| crystal | symmetry | case | theory | remark | result |
|---|---|---|---|---|---|
| gaseous C5H7N2 (SMILES [CH2]n1[c-][n+](C)cc1) | - | - | ωB97M-V//ωB97X-D3(BJ) | not checked against measurements | adiabatic ionization energy 6.72 eV |
| β-Ga2O3 | C2/m | Mg on Ga's site, on the 4i site with 6 O neighbours at a mean 2.00 Å, in the growth that favours it most, with chemical potentials relative to the elements of -5.22 eV for Mg and -3.57 eV for Ga | r2SCAN with HSE06 band edges + a polaron self-interaction correction | not checked against measurements | formation energy with Fermi level at valence band top (charge 0) 1.93 eV |